Computed values

Formula & Method & Remark & Result \\
\hline
one Na atom on free-standing monolayer GaSe with one Se vacancy in the upper face & RPBE on r2SCAN+rVV10 geometries & not checked against measurements & activation energy for passing through the sheet from above, starting from the landing site 2.94 eV; activation energy for passing through the sheet from below, starting from the landing site 3.02 eV \\
one Bi atom on free-standing graphene with a divacancy whose 4 rim atoms are each terminated by one H & RPBE on r2SCAN+rVV10 geometries & not checked against measurements & penetration barrier through the sheet from the landing site 3.68 eV \\
one Mg atom on free-standing monolayer 1H-MoSe2 with two neighbouring empty Se columns & rev-vdW-DF2 on r2SCAN+rVV10 geometries & not checked against measurements; assumes that the spin changes freely; leaving the opening costs more & penetration barrier through the sheet from the landing site 0.74 eV; permeation barrier across the sheet, referenced to the lowest-energy site 0.94 eV \\
lone molybdenum (Mo) atom on free-standing pristine monolayer 1H-MoS$_{2}$, lattice stretched 2% in both in-plane directions & RPBE on r2SCAN+rVV10 geometries & not checked against measurements; a trap on the path costs more to leave; assumes that the spin changes freely & penetration barrier through the sheet from the landing site 1.31 eV \\
one Sn atom on free-standing monolayer 1H-WS2 with two S vacancies, one in each face and as close as they can be & HSE06+rVV10 on r2SCAN+rVV10 geometries & not checked against measurements & penetration barrier through the sheet from the landing site 4.10 eV \\
one Cr atom on free-standing monolayer 1H-WS2 with two neighbouring S vacancies in the upper face & RPBE on r2SCAN+rVV10 geometries & not checked against measurements; assumes that the spin changes freely & activation energy for passing through the sheet from above, starting from the landing site 3.36 eV; activation energy for passing through the sheet from below, starting from the landing site 2.10 eV \\
single tin adatom on suspended monolayer InSe without defects & HSE06+rVV10 on r2SCAN+rVV10 geometries & not checked against measurements & penetration barrier through the sheet from the landing site 1.41 eV \\
one Li atom on free-standing monolayer 1H-WS2 with two neighbouring empty S columns & r2SCAN+rVV10 & not checked against measurements; the top is a crossing of two electronic states & penetration barrier through the sheet from the landing site 3.11 eV \\
one K atom on free-standing monolayer 1T-PtSe2 with one Pt vacancy & rev-vdW-DF2 on r2SCAN+rVV10 geometries & not checked against measurements; the highest hop lies on one face, not in the crossing & activation energy for passing through the sheet from above, starting from the landing site 1.22 eV; activation energy for passing through the sheet from below, starting from the landing site 1.43 eV \\
one Sr atom on free-standing graphene with a trivacancy & r2SCAN+rVV10 & not checked against measurements; the saddle is unconfirmed; assumes that the spin changes freely; leaving the opening costs more & penetration barrier through the sheet from the landing site 2.76 eV \\
one Mo atom on a free-standing 1H-WS$_{2}$ monolayer with an S tetravacancy, two adjacent sites vacant in both the top and bottom faces & rev-vdW-DF2 on r2SCAN+rVV10 geometries & not checked against measurements; leaving the opening costs more & penetration barrier through the sheet from the landing site 2.10 eV; permeation barrier across the sheet, referenced to the lowest-energy site 2.20 eV \\
single Mn atom on freestanding pristine monolayer 1H-MoTe$_{2}$ & r2SCAN+rVV10 & not checked against measurements; a trap on the path costs more to leave & penetration barrier through the sheet from the landing site 1.03 eV \\